polar orthorhombic (Pca21) Hf0.5Zr0.5O2 with Lu on 6.25% of the cation sites and compensating vacancies on 1.56% of the O sites, clamped to the polar phase's (001) plane at +2% biaxial strain, in its own lowest orientation, one quasi-random Hf15Zr15Lu2O63 cell; r2SCAN (remark: not checked against measurements); shortest edge of the pseudocubic cell: 5.007 Å; middle edge of the pseudocubic cell: 5.163 Å; longest edge of the pseudocubic cell: 5.377 Å
non-polar orthorhombic (Pbcn) HfO2 with Y on 6.25% of the cation sites and Nb on 6.25% of the cation sites, clamped to the polar phase's (001) plane at -2% biaxial strain, in its own lowest orientation, one quasi-random Hf28Y2Nb2O64 cell; PBEsol (remark: not checked against measurements); shortest edge of the pseudocubic cell: 4.929 Å; middle edge of the pseudocubic cell: 5.131 Å; longest edge of the pseudocubic cell: 5.737 Å
polar orthorhombic (Pca21) HfO2 with In on 6.25% of the cation sites and compensating vacancies on 1.56% of the O sites, clamped to the polar phase's (001) plane at +2% biaxial strain, in its own lowest orientation, one quasi-random Hf30In2O63 cell; r2SCAN (remark: not checked against measurements); shortest edge of the pseudocubic cell: 4.986 Å; middle edge of the pseudocubic cell: 5.140 Å; longest edge of the pseudocubic cell: 5.353 Å
antipolar o-ZrO2 (Pbca) with 6.25% In cation substitution compensated by 1.56% vacancies on the O sublattice, clamped to the polar phase's (001) plane at 0% biaxial strain, in its own lowest orientation, one quasi-random Zr30In2O63 cell; r2SCAN (remark: not checked against measurements); shortest edge of the pseudocubic cell: 5.059 Å; middle edge of the pseudocubic cell: 5.080 Å; longest edge of the pseudocubic cell: 5.285 Å
tetragonal (P42/nmc) phase of ZrO2 with cation-site V on 3.12% of cation sites and anion-site N on 1.56% of anion sites, stress-free, one quasi-random Zr31VO63N cell; HSE06 (remark: not checked against measurements); shortest edge of the pseudocubic cell: 5.072 Å; middle edge of the pseudocubic cell: 5.072 Å; longest edge of the pseudocubic cell: 5.203 Å
P21/c ZrO2 with 6.25% of the cations replaced by Mg and 6.25% by W, stress-free, one quasi-random Zr28Mg2W2O64 cell; r2SCAN (remark: not checked against measurements); shortest edge of the pseudocubic cell: 5.134 Å; middle edge of the pseudocubic cell: 5.195 Å; longest edge of the pseudocubic cell: 5.317 Å
tetragonal (P42/nmc) ZrO2 with Ca on 6.25% of the cation sites and compensating vacancies on 3.12% of the O sites, clamped to the polar phase's (111) plane at 0% biaxial strain, in its own lowest orientation, one quasi-random Zr30Ca2O62 cell; PBEsol (remark: not checked against measurements); shortest edge of the pseudocubic cell: 5.107 Å; middle edge of the pseudocubic cell: 5.109 Å; longest edge of the pseudocubic cell: 5.140 Å
P21/c Hf0.5Zr0.5O2 with 6.25% of the cations replaced by Ga and 6.25% by P, stress-free, one quasi-random Hf14Zr14Ga2P2O64 cell; HSE06 (remark: not checked against measurements); shortest edge of the pseudocubic cell: 5.092 Å; middle edge of the pseudocubic cell: 5.158 Å; longest edge of the pseudocubic cell: 5.358 Å